DFT results

formula, symmetry, system, theory, remark, result, expt.
B2 CoFe, Pm-3m, "+2.4% uniaxial strain along [001], other dimensions held", DFT-LDA, -, "density of states within about 0.2 eV of the Fermi level 0.930 states/eV per atom; mean Fermi velocity 3.096 10⁵ m/s; spin polarisation near the Fermi level -65.17 %; largest spin moment on one atom 2.572 μB; energy relative to the unstrained cell 5.212 meV/atom; uniaxial stress, positive in tension 6.613 GPa", unstrained CoFe (Pm-3m): ordered moment = 2.9 μB (for Fe)
cubic In1 O3 Ti1, Pm-3m, at the lattice parameters of LaTiO3, r²SCAN, -, density of states within about 0.2 eV of the Fermi level 0.277 states/eV per atom, -
monoclinic Ag3 Cu3 Sn2, Pm, "+2.4% equibiaxial strain in (001), other strain components zero", GGA-PBEsol, -, "density of states within about 0.2 eV of the Fermi level 0.258 states/eV per atom; energy relative to the unstrained cell 12.43 meV/atom; mean in-plane stress, positive in tension 4.944 GPa", -
tetragonal Co1 Fe3 Mn1 Ni1, P4mm, strained +2.4% in shear between [001] and [110], DFT-LDA, doubtful, density of states within about 0.2 eV of the Fermi level 1.581 states/eV per atom, -